The (100) surface of Pd7AlGe2 (No. 139) (d_slab = 4.0 Å) was studied in HISS, where its calculated band gap equals 0.0 eV.
The (110) surface of LaTl5Te4 (No. 12) (d_slab = 8.9 Å) was studied in DFT-r2SCAN, where its calculated band gap equals 1.4 eV.
Within DFT-HSE06, a thin film exposing the (111) face of EuPd3 (approximately 7 Å thick, with Sc on the outermost Eu sites) is found to have a calculated band gap of 0.0 eV.
The (11-20) surface of In4P2AsSb (No. 156) (d_slab = 6.4 Å) was studied in DFT-r2SCAN, where its calculated band gap equals 1.2 eV.